DFT results

Within HISS, Sn2AsTe in R-3m is found to have a DOS near EF (about ±0.2 eV) of 0.456 states/eV per atom.

rhombohedral TaNb2Au6 in R-3m, rhombohedral (under an applied pressure of 6 GPa) was studied in DFT-PBEsol, where its DOS near EF (about ±0.2 eV) equals 0.285 states/eV per atom.

orthorhombic Ag2AsS3 in Imm2, orthorhombic was studied in DFT (LDA) (remark: doubtful: the average over energy may be far from the value at the Fermi level itself, and can even change the other way), where its DOS near EF (about ±0.2 eV) equals 0.422 states/eV per atom.

orthorhombic PtAsTe in Pmn2_1, orthorhombic was studied in vdW-DF-cx, where its DOS near EF (about ±0.2 eV) equals 0.504 states/eV per atom.

Within DFT (LDA), orthorhombic Sn2PbSi5 in Cmm2, orthorhombic is found to have a DOS near EF (about ±0.2 eV) of 0.082 states/eV per atom.

MoPt2 in I4/mmm (on the lattice of TaPt2) was studied in DFT (LDA), where its DOS near EF (about ±0.2 eV) equals 0.785 states/eV per atom and its average Fermi velocity equals 2.220 10⁵ m/s.

Within r2SCAN+SOC, PdAuCuSn2 in P3m1 is found to have a DOS near EF (about ±0.2 eV) of 0.310 states/eV per atom.

Within hybrid DFT (HSE06), VAu in P4/nmm is found to have a DOS near EF (about ±0.2 eV) of 0.485 states/eV per atom, a DOS spin polarization near EF of 16.51 % and a maximum spin magnetic moment on a single atom of 1.040 μB.

Within rSCAN, tetragonal Ba2AgAu4Sb3 in P-4m2, tetragonal is found to have a DOS near EF (about ±0.2 eV) of 0.277 states/eV per atom.

Within DFT (LDA), trigonal AuSnSb in P3m1, trigonal (under an applied pressure of 1.5 GPa) is found to have a DOS near EF (about ±0.2 eV) of 0.418 states/eV per atom and an average Fermi velocity of 11.60 10⁵ m/s.

tetragonal Ta2Cu3IrAl2 in P4mm, tetragonal was studied in HISS, where its DOS near EF (about ±0.2 eV) equals 0.348 states/eV per atom.

orthorhombic Pb3Ge5 in Amm2, orthorhombic was studied in MN15-L, where its DOS near EF (about ±0.2 eV) equals 0.172 states/eV per atom.

Within DFT-PBEsol, cubic MgScCu4 in F-43m, cubic (-1% [111] uniaxial strain) is found to have a DOS near EF (about ±0.2 eV) of 0.529 states/eV per atom, a total energy per atom referenced to zero strain of 0.861 meV/atom and a uniaxial tensile stress (negative in compression) of -1.931 GPa.

Within DFT-PBEsol, orthorhombic Ta2NiIrPt2Zn2 in C222, orthorhombic is found to have a DOS near EF (about ±0.2 eV) of 0.609 states/eV per atom.

NiAs-type TiSe (-2% isotropic strain within the (11-20) plane) was studied in rVV10, where its DOS near EF (about ±0.2 eV) equals 0.711 states/eV per atom, its total energy per atom referenced to zero strain equals 8.469 meV/atom and its average in-plane normal stress (+ tensile, − compressive) equals -3.863 GPa.

VMo in Pm-3m was studied in DFT-PBEsol, where its DOS near EF (about ±0.2 eV) equals 0.655 states/eV per atom, its average Fermi velocity equals 6.925 10⁵ m/s, its modulus of rigidity (Hill average) equals 76.54 GPa, its Young's modulus (Voigt–Reuss–Hill average) equals 207.9 GPa, its C11 equals 412.6 GPa and its C12 equals 159.3 GPa.